According to MACE-MPA-0 (machine-learned potential), KNaTaNbO6 (No. 216) (remark: doubtful: the cell and its end members may not have kept one structure) has an enthalpy of mixing ΔH_mix from the Fm-3m end members K2TaNbO6 and Na2TaNbO6 of 3.665 meV per atom.